Simulation summary

Crystal & Space group & Case & Theory & Result \\
\hline
hexagonal Zr$_{4}$Al$_{3}$ & P6/mmm, No. 191 & biaxial ε$_{∥}$ = -2.4%, (0001) plane & PBE & density of states within about 0.2 eV of the Fermi level 0.552 states/eV per atom; energy relative to the unstrained cell 17.69 meV/atom; mean in-plane stress, positive in tension -5.848 GPa \\
orthorhombic PtNiSi$_{2}$ & Pmn2$_{1}$, No. 31 & -1% [010] uniaxial strain & PBEsol & lattice constant a 3.497 Å; lattice constant b 5.306 Å; lattice constant c 5.782 Å; density 9.595 g/cm³; mean distance to the nearest neighbour 2.344 Å; shortest distance from Pt to its first shell of neighbours 2.339 Å \\
L10 MnGa & - & biaxial ε$_{∥}$ = +0.5%, (001) plane & LDA & net moment 1.26 μB per atom \\
rhombohedral MgIn$_{2}$As$_{2}$ & R$\bar{3}$m, No. 166 & - & PET-MAD-S 1.6 (machine-learned potential) & elastic constant C44 20.24 GPa \\